DFT results

bare Mo(110) versus β-Si3N4(0001) with 6.0 Cl and 6.0 NH per nm², initial uptake of Mo(CO)6 with no inhibitor, precursor pressure of 10 Pa by transition-state theory on r²SCAN+rVV10 (no better than guessing on published processes) (remark: this method missed its lab check on sticking probabilities; first steps on ideal surfaces, not a film's selectivity; this approach missed its lab check on selectivity; uptake on Mo(110) may be too high) → log10 of the uptake rate on Mo(110) over that on chlorinated Si3N4 (150 °C) 18.3, log10 of the uptake rate on Mo(110) over that on chlorinated Si3N4 (250 °C) 15.4, log10 of the uptake rate on Mo(110) over that on chlorinated Si3N4 (350 °C) 13.4